Computed values

HgBeF<sub>4</sub> (P2<sub>1</sub>/c); r2SCAN; net magnetization 0.00 μ_B/atom
NaHfO(AsO<sub>4</sub>) (C2/c); r2SCAN; V/N 13.4 Å3/atom
NdNiB (P4/nmm), (001) face, nonmagnetic calculation; r2SCAN; vacuum work function 3.17 eV
Ta4Ni7Al4 (P-43m); r2SCAN; V/N 13.6 Å3/atom